DFT results

When a neutral Y interstitial (Y_i) in ClCu6O8Y (#225) (cell size N_atoms = 32) is calculated with DFT-HSE06, the near-Fermi-level density of states (DOS, window half-width ≈ 0.4 eV) is 0.265 states/eV per atom. We ran MS-B86bl on TaPt4Zn3 (P4/mmm) and found that its near-Fermi-level density of states (DOS, window half-width ≈ 0.4 eV) is 0.346 states/eV per atom. We ran HSE03 on a neutral Pd-on-Ge antisite (PdGe) in Ca2Ge3Pd6 (#157) (cell size N_atoms = 33) and found that its near-Fermi-level density of states (DOS, window half-width ≈ 0.4 eV) is 0.385 states/eV per atom. We ran rev-vdW-DF2 on Co3InSc2 (#194) and found that its near-Fermi-level density of states (DOS, window half-width ≈ 0.4 eV) is 1.156 states/eV per atom, its DOS spin polarization near E_F is -28.33 % and its highest spin magnetic moment among all atomic sites is 0.495 μ_B. When a neutral Zr-on-Ti antisite (ZrTi) in ordered Hf0.25Zr0.5Ti0.25N (#119) (cell size N_atoms = 32) is calculated with DFT-PBEsol, the near-Fermi-level density of states (DOS, window half-width ≈ 0.4 eV) is 0.362 states/eV per atom. We ran WC on C4MoSiTi2 (#156) and found that its near-Fermi-level density of states (DOS, window half-width ≈ 0.4 eV) is 0.316 states/eV per atom. We ran BEEF-vdW on CaNbPd6 (#123) (remark: doubtful) and found that its near-Fermi-level density of states (DOS, window half-width ≈ 0.4 eV) is 0.405 states/eV per atom. When a Sc substitutional (ScRh) in fcc rhodium (1/27 substitution) is calculated with rev-vdW-DF2, the near-Fermi-level density of states (DOS, window half-width ≈ 0.4 eV) is 1.357 states/eV per atom. We ran r2SCAN+SOC on a neutral Lu vacancy in LuRhSn (P31m) (27-atom cell) and found that its near-Fermi-level density of states (DOS, window half-width ≈ 0.4 eV) is 0.538 states/eV per atom. When ordered Zr1.5Ti1.5V2Si3 (#38) is calculated with DFT-HSE06, the near-Fermi-level density of states (DOS, window half-width ≈ 0.4 eV) is 0.449 states/eV per atom. We ran DFT-PBEsol on Th5Pb3 (P63/mcm) and found that its near-Fermi-level density of states (DOS, window half-width ≈ 0.4 eV) is 0.960 states/eV per atom. When Fe substituting for Al in PdAl (P213) (1 in 16) is calculated with DFT-r2SCAN, the near-Fermi-level density of states (DOS, window half-width ≈ 0.4 eV) is 0.286 states/eV per atom, the DOS spin polarization near E_F is 1.52 %, the net μ_spin per cell is 3.932 μ_B and the highest spin magnetic moment among all atomic sites is 3.491 μ_B.